DFT results

Si: the Si(001) surface with 3 Ge and 1 Si added, structure 0aad6d was studied in PBEsol, where its energy from the start equals -0.63 eV.